Computed values

## ZrC (Fm-3m), Zn dissolved, rich limits set by the pure elements or spontaneous vacancies, ignoring other compounds
optB86b-vdW on r²SCAN geometries results
remark: the same calculation in r2SCAN missed its lab check; this route is in doubt
equilibrium activation energy of diffusion by Zr vacancies, from its most stable site (Zr-rich): 12.88 eV
equilibrium activation energy of diffusion by Zr vacancies, from its most stable site (C-rich): 9.32 eV

## ZrB2 (P6/mmm), Rh dissolved, rich limits set by the pure elements or spontaneous vacancies, ignoring other compounds
PBEsol on r²SCAN geometries results
remark: the same calculation in r2SCAN missed its lab check; may not be converged with the cell's size; this route is in doubt
equilibrium activation energy of diffusion by Zr vacancies, from its most stable site (Zr-rich): 12.19 eV
equilibrium activation energy of diffusion by Zr vacancies, from its most stable site (B-rich): 6.85 eV